Computed values

| formula | space group | case | theory | remark | result |
|---|---|---|---|---|---|
| NbW₃Se₈ | Pm, No. 6 | - | r2SCAN meta-GGA | - | calculated bandgap 0.00 eV |
| GeSiC₂ | P3m1, No. 156 | neutral C vacancy (VC) (next to 1 Ge and 3 Si), in-plane strain: -1% biaxial, plane: (0001), cell size: 32 atoms, μ_i = μ_i(pure element) | MACE-MPA-0 (machine-learned potential) | - | E_f 2.87 eV |
| 1T-hafnium disulfide | P-3m1, No. 164 | 2D form, 1 ML | LAK | - | conduction band minimum below the vacuum level 4.94 eV |
| MnCoNi2 | Pmmm | - | MEAM (force field) | not the ground state; without LO-TO splitting | top zone-centre optical mode 292 cm⁻¹ |
| ScIn2N3 | Immm | - | r2SCAN meta-GGA | - | theoretical density 7.121 g cm⁻³; mean nearest-neighbour (NN) spacing 2.285 Å; a-axis lattice constant 3.269 Å; unit-cell parameter b 4.651 Å; length of lattice vector c 9.712 Å; mean interatomic distance between scandium and its 6 nearest neighbouring atoms 2.287 Å |
| RuO2 | P42/mnm | neutral C interstitial, 24-atom cell | DFT (PBEsol) | - | density of states within about 0.4 eV of the Fermi energy 0.567 states/eV per atom |
| tetragonal hafnium dihydride | - | - | r2SCAN meta-GGA | - | density of states within about 0.4 eV of the Fermi energy 0.183 states/eV per atom |
| Al₄Se₃S | P3m1, No. 156 | Cd on the Al site (CdAl) (site 2 of 4), sublattice concentration 1/16 | r2SCAN+D3(BJ)-ATM | doubtful | substitution energy E_sub 1.35 eV |
| InCo | Pm-3m, No. 221 | (110) surface, 13.0 Å thin film | DFT (PBEsol) | - | work function 4.67 eV |
| HfSnO4 | P-4m2 | V substituting for Sn, 1 in 4 | SCAN | - | calculated maximum bandgap in the neighbourhood of the Fermi energy 1.231 eV; calculated E_LUMO − E_HOMO 0.968 eV |
| InGa2AlAs4 | Cm | - | DFT (PBE) | - | mean interatomic distance between arsenic and its 4 nearest neighbouring atoms 2.535 Å |
| CsRbZrF₆ | P-3m1, No. 164 | - | DFT (PBEsol) | - | enthalpy of formation -3.43 eV atom⁻¹ |